DFT results

At the r2SCAN level, SrYbNi₂P₂ (P6₃/mmc) shows a formation energy per atom of -1.06 eV per atom. According to r2SCAN, Cs₅TaCu₂P₄ (P2₁/c) has a net magnetization of 0.00 μB per atom. According to r2SCAN, K5PdSbH2 (P4/mmm) has a formation energy per atom of -0.42 eV per atom. According to r2SCAN with independent particles and HSE06's gap, at long wavelengths, Ba₃MgTe₂F₄ (I4̄m2) has a long-wavelength birefringence in the independent-particle approximation of 0.050 and an index of refraction n(λ → ∞) at the independent-particle level of 2.02. According to r2SCAN, Na₂SrPt₃H₉ (P3̄m1) has a net magnetization of 0.00 μB per atom. According to a relaxation time of 10 fs in r2SCAN, ZnB₂S₄ (I4̄) (temperature: 300, doping: 19) has a (S²σ)_max for electron doping (CRTA, τ = 10 fs, T = 300 K) of 3.3 μW/(cm K²) and a p-type power factor maximised over carrier concentration at 300 K for a 10 fs scattering time of 42.4 μW/(cm K²). At the r2SCAN level, BaSi₄ (R3̄m) shows a cell volume per atom of 23.7 Å3/atom. According to HSE06, of the electrons alone, at long wavelengths, Rb2GaF7 (P4/mmm) has a linear birefringence of 0.212 and a refractive index (RI) of 1.432. According to r2SCAN+rVV10, K2TiO2F2 (P21/m) has a formation energy per atom of -3.14 eV per atom. At the r2SCAN level, RbPtTe (P6₃/mmc) shows a formation energy per atom of -0.66 eV per atom. According to HSE06, NaCdAs (Pnma) has a theoretical min. direct gap of 0.19 eV and a calculated density of 5.09 g/cm3. At the isotropic Eliashberg theory in PBEsol level, Ti2MoB2 (P4/mbm) shows an isotropic Migdal–Eliashberg critical temperature of 0.2 K. According to r2SCAN+rVV10, Tl₅Te₂I (I4/mcm) has a calculated density of 8.43 g/cm3, a formation energy with respect to competing phases of -18 meV atom⁻¹ and a cohesive energy of the solid of 2.71 eV per atom. At the r2SCAN level, BaPd₂Al₂ (I4/mmm) shows a formation energy per atom of -0.67 eV per atom. According to r2SCAN, Ca₂TlN (Cmcm) has a formation energy per atom of -0.80 eV per atom. According to r2SCAN, Mn₂FeH₂ (I4/mmm) has a cell volume per atom of 9.0 Å3/atom.